DFT results

## Ni_Ru substitution at the Σ3 (111)[1-10] STGB in CsCl-type RuAl, solute coverage of 1.62 nm⁻²
RPBE results
remark: not checked against measurements; the solute's site lies off the boundary plane
segregation energy at the most favourable site relative to the corresponding bulk RuAl site, negative if bound: 0.15 eV